Calculated properties

DFT (PBEsol) gives polar orthorhombic (Pca21) ZrO2 with Ca on 6.25% of the cation sites and compensating vacancies on 3.12% of the O sites ((001) film at +2% biaxial strain, one quasi-random Zr30Ca2O62 cell, single domain, axis 1 the long one and 3 along the polarization as counted from fluorite) (remark: not checked against measurements; the polar phase is strongly distorted; functionals disagree widely) an out-of-plane d33,f of a substrate-clamped film of -4.37 pm/V.

r2SCAN+rVV10 gives polar orthorhombic (Pca21) ZrO2 with Nd on 6.25% of the cation sites and compensating vacancies on 1.56% of the O sites ((001) film at 0% biaxial strain, one quasi-random Zr30Nd2O63 cell, single domain, axis 1 the long one and 3 along the polarization as counted from fluorite) (remark: not checked against measurements) an out-of-plane d33,f of a substrate-clamped film of -4.95 pm/V.

DFT-LDA gives polar orthorhombic ZrO2 (space group Pca2_1) with 6.25% of the cations replaced by Y and 6.25% by V (mechanically free, single Zr28Y2V2O64 SQS, monodomain, long axis as 1, polarization as 3, sign of P taken from the fluorite reference) (remark: not checked against measurements; functionals disagree widely) a d33,f (clamped film, along c) of -5.31 pm/V.